r2SCAN+U predicts that lead lanthanum iron oxide (PbLaFe2O6) (space group No. 44) has a Fe atomic magnetic moment μ(Fe) of 3.77 μB. DFT-r2SCAN predicts that La2ScZrO (space group P4/mmm) has a colour parameter L* of 80, a CIE a* of 3, a yellowness (b*) of 0.00 and a CIELAB chroma C* of 3. DFT-HSE06 predicts that SrLaO2At (space group P21/m) has a calculated bandgap energy of 4.07 eV. DFT-r2SCAN predicts that intermetallic Pt2CuZn4 (space group No. 14) has a width of the hyperbolic frequency range of 0.00 eV and a mean ε2 over 800–2500 nm (interband only, no Drude term) of 29. r2SCAN+rVV10 predicts that RhLa4Se2S (space group No. 10) has a mean atomic volume of 27.3 Å^3/atom. DFT-r2SCAN gives Sm3ONSe2 (space group No. 12) (remark: 4f levels left out) a calculated minimum direct band gap of 2.39 eV. DFT-r2SCAN predicts that SnZrSrRaO6 (space group No. 216) has a calculated smallest direct gap including spin–orbit coupling (SOC) of 4.89 eV. r2SCAN+rVV10 gives PbSe (lead selenide) (space group No. 194) a Vzz(Pb) of -5.68 ×10²¹ V/m², a η of the EFG at Pb of 0.00, a Vzz(Se) of -0.49 ×10²¹ V/m² and a η of the EFG at Se of 0.00. r2SCAN+rVV10 gives CeHCl2 (space group P63/mmc) a Vzz(H) of -0.44 ×10²¹ V/m², a η of the EFG at H of 0.00, a magnitude of e²qQ/h at the H site of 0.030 MHz, a highest NQR transition frequency for H of 0.023 MHz, a Vzz(Cl) of -0.25 ×10²¹ V/m² and a η of the EFG at Cl of 0.09. DFT-HSE06 gives TaCs2SBr5 (space group No. 107) a calculated bandgap energy of 2.82 eV. DFT-HSE06 gives intermetallic Ba5Pt2Sn (space group No. 140) a calculated bandgap energy of 0.00 eV. DFT-r2SCAN predicts that La2Ni3AuSn4 (space group P-4m2) has a density of states at the Fermi energy of 0.49 per eV per atom. r2SCAN+rVV10 gives intermetallic BaPdBi3 (space group No. 31) a mean Bader effective charge QB of Ba of 1.25 e, a mean Bader effective charge QB of Pd of -0.62 e and a mean Bader effective charge QB of Bi of -0.21 e. r2SCAN+rVV10 gives lanthanum palladium telluride (La4Pd3Te8) (space group No. 115) a calculated band gap with SOC of 0.00 eV. DFT-r2SCAN predicts that platinum tin antimonide (Pt9Sn2Sb) (space group No. 123) has a K0 of 218 GPa. DFT-HSE06 predicts that ordered Hf0.75Ti0.25Si (space group No. 6) has a calculated band gap with SOC of 0.00 eV. DFT-HSE06 predicts that Fe7MnCa3Sr5O24 (space group No. 8) has a largest absolute integrated magnetization in any Fe atomic sphere of 3.62 μB and a largest absolute integrated magnetization in any Mn atomic sphere of 2.83 μB. DFT-r2SCAN gives yttrium beryllium fluoride (YBeF5) (space group No. 15) a mean atomic volume of 15.3 Å^3/atom. DFT-r2SCAN predicts that yttrium iron cobalt boride (YFeCoB2) (space group No. 119) has an average Bader volume per Y atom of 14.2 Å^3, an average Bader volume per Fe atom of 11.5 Å^3, an average Bader volume per Co atom of 11.7 Å^3 and an average Bader volume per B atom of 11.3 Å^3. DFT-r2SCAN predicts that molybdenum platinum gallium nitride (Mo3PtGaN) (space group No. 198) has a density of states at the Fermi energy of 0.57 per eV per atom. DFT-r2SCAN predicts that ordered Ba0.5Ca0.5ZnGa (space group No. 164) has a formation energy per atom of -0.46 eV atom⁻¹. DFT-r2SCAN gives V12AlAs3 (space group Pmmm) an ε″ (interband, 0.5 eV) of 72, an ε″ (interband, 0.75 eV) of 48, an ε″ (interband, 1 eV) of 42, an ε″ (interband, 1.25 eV) of 47, an ε″ (interband, 1.5 eV) of 39 and an ε″ (interband, 2 eV) of 35. DFT-r2SCAN gives intermetallic ScZr3Co8 (space group No. 160) a K0 of 159 GPa. r2SCAN+rVV10 predicts that ordered ScSI0.5Br0.5 (space group No. 25) has an effective electron mass in the b direction of 1.2 m_e, a me* along a of 2.7 m_e and a conduction-band effective mass along c of 5.4 m_e. r2SCAN+rVV10 predicts that SrCl2·6H2O (space group No. 150) has an electron effective mass of 0.47 m_e. r2SCAN shifted to the HSE06 gap predicts that scandium zirconium molybdenum oxide (Sc2ZrMoO8) (space group No. 65) has a refractive index along the a axis at 589 nm of 2.49, an index of refraction for b-polarized light (589 nm) of 2.22 and a real part of the refractive index for E ∥ c at 589 nm of 2.44. DFT-r2SCAN predicts that intermetallic V3Au (space group No. 65) has a mean Bader effective charge QB of V of 0.27 e and a mean Bader effective charge QB of Au of -0.81 e. DFT-r2SCAN gives alpha-magnesium pyrovanadate an electron effective mass mn* (density of states) of 20 m_e, an effective conduction band density of states (300 K) of 2.2e+21 per cm³, a gap to the next-higher conduction band of 0.00 eV, a mh* of 6.6 m_e, an effective hole mass for density of states calculations of 7.8 m_e and an effective valence band density of states (300 K) of 5.5e+20 per cm³. DFT-r2SCAN predicts that intermetallic LuCoGa5 (space group No. 123) has a ρ × λ (worst axis) of 26.6 ×10⁻¹⁶ Ω m². r2SCAN+U+rVV10 predicts that thallium lead manganese chloride (TlPbMn2Cl8) (space group No. 147) has a calculated bandgap energy of 0.20 eV. DFT-r2SCAN gives intermetallic Ti2PdCu2 (space group No. 129) a real part of the dielectric function at 633 nm of 4.6 and an imaginary dielectric function ε2(633 nm) of 22. DFT-r2SCAN gives chromium palladium antimonide (Cr2Pd9Sb) (space group No. 123) a mean Bader effective charge QB of Cr of 1.01 e, a mean Bader effective charge QB of Pd of -0.30 e and a mean Bader effective charge QB of Sb of 0.68 e.